[vdW-DF-C09] rhombohedral InCd3ScO6 in R3m, Zn_Cd defect (site 2 of 3), sublattice concentration 1/12 (remark: doubtful: it includes the strain energy of another functional's geometry): substitution energy E_sub = -0.94 eV
[PBEsol] tetragonal SnTiSc2N in P4/mmm, As_N defect, sublattice concentration 1/6: substitution energy E_sub = 3.78 eV
[r2SCAN] chalcopyrite copper indium sulfide in I-42d, Se_In defect, sublattice concentration 1/8: substitution energy E_sub = 3.46 eV
[PBEsol] trigonal PtBaAs2O8 in P-3, Sb_As defect, sublattice concentration 1/6: substitution energy E_sub = 0.59 eV